Formula  Symmetry  System  Method  Density of states within about 0.2 eV of the Fermi level [states/eV per atom]  Energy relative to the unstrained cell [meV/atom]  Uniaxial stress, positive in tension [GPa]
Ni1 Rh5  P4/mmm, tetragonal  -2% uniaxial strain along [001]  r2SCAN-L  1.457  3.836  -4.736